Computed values

We ran HSE06 on r²SCAN geometries on an O atom (bonded to 2 In and 1 Zn; to 2 In and 2 Zn without the defect; 2.62 Å from the defect) at an O vacancy (charge +2; the missing O was bonded to 3 In and 1 Zn; nearest metals Zn at 1.7 Å, In at 2.2 Å, In at 2.3 Å, Ga at 3.1 Å and Ga at 3.3 Å) in InGaZnO4 in the amorphous phase (remark: such values missed their lab check; a learned potential made the glass; includes a lasting rearrangement of the glass; the sign means little, as η is near 1) and found that its quadrupole coupling C_Q of ¹⁷O is 4.54 MHz.